C12H15N3O7S (No. 4); r²SCAN+rVV10; CBM effective mass 7.70 mₑ
K2MnPO3F4 (No. 14); r²SCAN+U; VB1–VB2 splitting in the spin channel of the VBM 0.07 eV
Pb2VO2F5 (No. 2); DFT (r2SCAN); vanadium electric field gradient (Vzz) -6.11 ×10²¹ V/m²; quadrupole asymmetry parameter for vanadium 0.46; modulus of the vanadium nuclear quadrupole coupling e²Qq/h 7.68 MHz; highest V NQR frequency 1.61 MHz
La2FePtN (No. 123); DFT (r2SCAN); nitrogen electric field gradient (Vzz) -0.17 ×10²¹ V/m²; quadrupole asymmetry parameter for nitrogen 0.00; modulus of the nitrogen nuclear quadrupole coupling e²Qq/h 0.082 MHz; highest N NQR frequency 0.062 MHz
Ba2ScCl7 (No. 4); r²SCAN with spin–orbit coupling; valence-band spin splitting 0.00 meV; magnitude of the conduction-band spin splitting 0.00 meV
Ca3La2Ir2 (No. 12); DFT (r2SCAN); unscreened plasma frequency 2.27 eV; √⟨v_F²⟩ 3.91 ×10⁵ m/s; ρ0 × λ 38.8 ×10⁻¹⁶ Ω m²; min. plasma freq. 1.95 eV; maximum Drude plasma frequency 2.62 eV; product of bulk resistivity and mean free path (ρ0λ) along the optimal axis 28.6 ×10⁻¹⁶ Ω m²
LaIrAs (No. 109); DFT (r2SCAN); mean imaginary part of the interband dielectric function from 800 to 2500 nm 20
ScMg4Pd5 (No. 123); DFT (r2SCAN) (remark: metallic, and in good metals electrons carry most of the heat); bulk/shear modulus ratio 3.37; speed of sound (longitudinal) 4.62 km s⁻¹; transverse sound velocity 2.13 km s⁻¹; average sound velocity 2.40 km s⁻¹; characteristic Debye temperature Θ 283 K; minimum lattice thermal conductivity κ_min 0.77 W/(m·K)